compound & symmetry & system & method & remark & result \\
\hline
ordered WGe0.2Si1.8 & I4mm, No. 107 & - & v2-sregTM & - & density of states within about 0.4 eV of the Fermi energy 0.130 states/eV per atom \\
Zr3Pd2Zn & P4mm & - & r²SCAN-L & - & density of states within about 0.4 eV of the Fermi energy 0.808 states/eV per atom \\
Cu2BaSi & Pmmn, No. 59 & - & HSE06 & - & density of states within about 0.4 eV of the Fermi energy 0.261 states/eV per atom \\
V5Nb5TiTa & P2/m, No. 10 & - & rev-vdW-DF2 & - & density of states within about 0.4 eV of the Fermi energy 1.523 states/eV per atom \\
PuGe3 & P4/mmm, No. 123 & - & PBEsol & - & density of states within about 0.4 eV of the Fermi energy 1.209 states/eV per atom; max. atomic spin moment m_s 4.557 μB \\
Hf2Ge & I4/mcm, No. 140 & vanadium atom occupying a germanium lattice site, on 1 of 8 sublattice sites & r²SCAN+SOC & - & density of states within about 0.4 eV of the Fermi energy 0.671 states/eV per atom \\
Y5Ag & P4/mmm & Ta substituting for Y (site 1 of 3), 1 in 20 & MS-PBEl & - & density of states within about 0.4 eV of the Fermi energy 1.332 states/eV per atom \\
In5NiMg & P4/mmm, No. 123 & - & HSE06 & - & density of states within about 0.4 eV of the Fermi energy 0.351 states/eV per atom \\
full-Heusler PbPd2Sc & - & neutral antisite lead on the scandium sublattice, 32 atoms per supercell & PBEsol & - & density of states within about 0.4 eV of the Fermi energy 0.475 states/eV per atom \\
Al2GeSe & Pmmm, No. 47 & - & TM & - & density of states within about 0.4 eV of the Fermi energy 0.239 states/eV per atom \\
SnGe5 & C222_1, No. 20 & - & PBEsol & doubtful: it relaxed to a cell whose proportions differ from the given one's by over 8% & density of states within about 0.4 eV of the Fermi energy 0.063 states/eV per atom \\
Bi4BaO6Cl2 & I4/mmm, No. 139 & neutral oxygen monovacancy (next to 4 Bi), 26 atoms per supercell & HSE06+D3(BJ) & - & density of states within about 0.4 eV of the Fermi energy 0.022 states/eV per atom \\
In5Ba3 & P6_3/mmc, No. 194 & neutral indium monovacancy (10-fold site), 32 atoms per supercell & PBEsol & - & density of states within about 0.4 eV of the Fermi energy 0.599 states/eV per atom \\
Ti4SiC2Sb & P-6m2 & neutral Sb-on-Ti antisite (site 1 of 2), 32-atom cell & HSE06 & - & density of states within about 0.4 eV of the Fermi energy 0.398 states/eV per atom \\
Pd7ScSr2P3 & I-4m2, No. 119 & - & PBEsol & - & density of states within about 0.4 eV of the Fermi energy 0.403 states/eV per atom \\
Sn4AuPd & P4/mmm, No. 123 & - & PBEsol & - & density of states within about 0.4 eV of the Fermi energy 0.439 states/eV per atom \\
Ga2AlCuIr4 & Amm2, No. 38 & - & r²SCAN+SOC & - & density of states within about 0.4 eV of the Fermi energy 0.376 states/eV per atom \\
Nb3Si2 & P4/mbm, No. 127 & titanium atom occupying a niobium lattice site (6-fold site), on 1 of 18 sublattice sites & HSE06 & - & density of states within about 0.4 eV of the Fermi energy 0.431 states/eV per atom \\
RhNb2S6 & - & neutral rhodium monovacancy in a sheet, 45 atoms per supercell & HSE06 & - & density of states within about 0.4 eV of the Fermi energy 0.246 states/eV per atom \\
PtNi3 & Cmmm & Ga substituting for Pt, 1 in 8 & PBEsol & - & density of states within about 0.4 eV of the Fermi energy 1.457 states/eV per atom; spin polarisation in the vicinity of the Fermi level -50.56 %; cell spin magnetic moment 16.82 μB; max. atomic spin moment m_s 0.730 μB \\
YCoNi3Sn6 & Cm & - & PBEsol & - & density of states within about 0.4 eV of the Fermi energy 0.579 states/eV per atom; excess enthalpy over a mechanical mixture of I-42m YCo4Sn6 and I-42m YNi4Sn6 3.564 meV atom⁻¹ \\
AlPtFeHf & F-43m, No. 216 & gallium atom occupying an aluminum lattice site, on 1 of 8 sublattice sites & r²SCAN & - & density of states within about 0.4 eV of the Fermi energy 0.553 states/eV per atom; spin polarisation in the vicinity of the Fermi level 5.56 %; cell spin magnetic moment 8.128 μB; max. atomic spin moment m_s 1.411 μB \\
Mo3TaS6Se2 & P-6m2, No. 187 & neutral selenium monovacancy, 48 atoms per supercell & r²SCAN+D3(BJ) & - & density of states within about 0.4 eV of the Fermi energy 0.177 states/eV per atom \\
CuRhHf4 & P4/mmm, No. 123 & neutral antisite rhodium on the hafnium sublattice (next to 9 Hf and 4 Rh), 24 atoms per supercell & mBEEF & - & density of states within about 0.4 eV of the Fermi energy 0.728 states/eV per atom \\
Cu2IrMg3 & P-3m1, No. 164 & neutral magnesium monovacancy (next to 7 Cu, 1 Ir and 6 Mg), 48 atoms per supercell & PBEsol & - & density of states within about 0.4 eV of the Fermi energy 0.336 states/eV per atom \\
GaYLa2N & P4/mmm, No. 123 & - & v2-sregTM & - & density of states within about 0.4 eV of the Fermi energy 0.513 states/eV per atom \\
Ru6ScP4 & P-6m2, No. 187 & neutral phosphorus monovacancy (6-fold site), 33 atoms per supercell & HSE06 & - & density of states within about 0.4 eV of the Fermi energy 0.349 states/eV per atom \\
ZnSc2Y & P4/mmm, No. 123 & gallium atom occupying a zinc lattice site, on 1 of 8 sublattice sites & r²SCAN & - & density of states within about 0.4 eV of the Fermi energy 1.135 states/eV per atom \\
Al2Ag3Sc & P6_3/mmc, No. 194 & neutral interstitial carbon, 36 atoms per supercell & LDA & - & density of states within about 0.4 eV of the Fermi energy 0.393 states/eV per atom \\
NiIr2Sc3 & P-3m1, No. 164 & - & r²SCAN+rVV10 & - & density of states within about 0.4 eV of the Fermi energy 0.464 states/eV per atom \\
Mg2AuSn & P4/mmm & - & PBEsol & - & density of states within about 0.4 eV of the Fermi energy 0.333 states/eV per atom \\
AgBa2 & P31m, No. 157 & - & r²SCAN & - & density of states within about 0.4 eV of the Fermi energy 1.149 states/eV per atom \\